Calculated properties

We ran DFT (PBEsol) on ErNbMo2 (P2/m, no. 10) and found that its mean Er-site bond distance (CN = 14) is 3.046 Å.